Calculated properties

Rb2TlI3 in Immm, -0.75% biaxial strain in the (001) plane by HSE06 hybrid DFT => lowest optical-branch frequency at the BZ center (negative for an imaginary mode) 23.18 cm⁻¹
zinc-blende mercury(II) telluride, +1% uniaxial deformation along [111] by HSE06 hybrid DFT => calculated bandgap 0.00 eV [experiment: unstrained HgTe (F-43m): band gap = 0.0 eV (300 K)]
rhombohedral MgZn4S5 in R-3m by DFT (PBEsol) => mean atomic volume 16.1 A^3/atom
cubic ZrAuPdAl in F-43m by DFT (PBEsol) => lowest optical-branch frequency at the BZ center (negative for an imaginary mode) 72.67 cm⁻¹
orthorhombic Mg2ZnCdPt2O8 in Imm2 by r2SCAN meta-GGA => mean atomic volume 11.6 A^3/atom
trigonal SnTiSe2Te2 in P3m1 by HSE06+D3(BJ) => calculated bandgap 0.00 eV
ZnSbAs2 in Cm, on the lattice of SnSbAs2 by HISS => calculated bandgap 0.00 eV
monoclinic Al2ZnSnN4 in Pm by r2SCAN meta-GGA => directional harmonic mean hole mass ⟨1/m_h*⟩⁻¹ 0.609 m₀
cubic tantalum(IV) carbide, (110)-plane biaxial strain: +1.6%, cell clamped out of plane by DFT (PBEsol) => ρ(300 K) 18.4 μΩ cm [experiment: unstrained TaC (Fm-3m): resistivity = 25 μΩ cm (298 K)]
rhombohedral YVN2 in R-3m by SG4 => E_form -1.33 eV atom⁻¹
trigonal LiScSTe in P3m1 by HISS => elastic modulus C13 26.08 GPa, elastic modulus C33 74.37 GPa, elastic modulus C44 8.46 GPa, Poisson's ratio from the Hill-averaged bulk and shear moduli 0.328
cubic NbFeP in F-43m by TASK => directional harmonic mean hole mass ⟨1/m_h*⟩⁻¹ 0.852 m₀
rhombohedral LaPtSi2 in R-3m by vdW-DF3-opt1 => D(E) averaged from about 0.2 eV below to about 0.2 eV above E_F 0.376 states/eV per atom, average band velocity magnitude at E_F 5.682 10⁵ m/s
tetragonal ZrTi2NbGe2 in P4mm by r2SCAN meta-GGA => ρ(300 K) 35.7 μΩ cm
cubic Cs2NaZnF6 in Fm-3m, P = 4 GPa by r2SCAN meta-GGA => lowest optical-branch frequency at the BZ center (negative for an imaginary mode) 88.21 cm⁻¹
tetragonal NaAgCdSnS4 in I-4 by DFT (PBEsol) => lowest optical-branch frequency at the BZ center (negative for an imaginary mode) 42.01 cm⁻¹